Calculated properties

amorphous Al2O3 on β-Ga2O3(-201), Al atom (bonded to 3 O at 1.79 to 1.93 Å; 1.7 Å from the defect's centre; 2.5 Å into the amorphous Al2O3 from the interface) at an O vacancy (charge 0; 1.9 Å into the amorphous Al2O3 from the interface) in a stack | HSE06 ΔSCF (remark: atoms' shifts narrowly missed their lab check; one small model of the interface; the glass has partly ordered; the frozen core made Al's shifts 12% off in test molecules) | defect-induced shift in the Al 2p binding energy of the same atom -0.83 eV
amorphous Al2O3 on amorphous InGaZn4O7, Al atom (bonded to 4 O at 1.74 to 1.89 Å; 2.6 Å from the defect's centre; 2.2 Å into the amorphous Al2O3 from the interface) at interstitial O (charge 0; 1.4 Å into the amorphous Al2O3 from the interface) in a stack | HSE06 ΔSCF (remark: atoms' shifts narrowly missed their lab check; one small model of the interface; includes a wider rearrangement of the stack; atoms move off their sites; the frozen core made Al's shifts 12% off in test molecules) | defect-induced shift in the Al 2p binding energy of the same atom -0.02 eV
α-Al2O3 (R-3c), Ca on Al's site next to La on Al's site, charge -1, atom: Al with 6 O at 1.78 to 2.04 Å, 3.0 Å from the defect | HSE06 ΔSCF on r²SCAN geometries (remark: such values missed their lab check, which had only other elements) | Al 2p core-level binding energy shift from the defect-free crystal -0.63 eV
a-Al2O3 on a-InGa3Zn2O8, Al atom (bonded to 4 O at 1.76 to 1.88 Å and 1 N at 1.98 Å; bonded to the added N; 3.2 Å into the amorphous Al2O3 from the interface) at an O vacancy with added N (charge +5; 5.0 Å into the amorphous Al2O3 from the interface) in a stack | HSE06 ΔSCF (remark: atoms' shifts narrowly missed their lab check; one small model of the interface; includes a wider rearrangement of the stack; atoms move off their sites; the frozen core made Al's shifts 12% off in test molecules) | defect-induced shift in the Al 2p binding energy of the same atom 1.15 eV